1. NdOs2 (P63/mmc): r²SCAN Nd 5d electron count per atom (filled states) 2.3, band center ε_5d − EF of occupied Nd states -2.69 eV, Os 5d electron count per atom (filled states) 6.9, band center ε_5d − EF of occupied Os states -2.77 eV
2. Ca3LaIn4 (P4/mmm): r²SCAN N(EF) 0.48 per eV per atom
3. Rh4Ge3Si (Pm): r²SCAN modulus of rigidity 70.0 GPa, elastic modulus (E) 185 GPa, transverse contraction ratio 0.33, mass per unit volume 9.27 g/cm^3, bulk modulus B 165 GPa, universal anisotropy 2.0
4. Li2MgPd4Al (R-3m): r²SCAN worst-axis resistivity scaling figure of merit ρ0 × λ 13.4 ×10⁻¹⁶ Ω m²
5. Ni7GeSi2 (I4/mmm): r²SCAN atomic volume 12 Å³/atom
6. Ta5Al3C (P63/mcm): r²SCAN CIELAB lightness L* 78, CIE 1976 a* coordinate 0.00, CIELAB yellow-blue coordinate b* 3, chroma in the CIE L*a*b* colour space 3
7. Y2VZnN (P4/mmm): r²SCAN atomic volume 19 Å³/atom
8. ZnNiVO(PO4)2 (Pnma): r2SCAN+U enthalpy of formation -2.2 eV per atom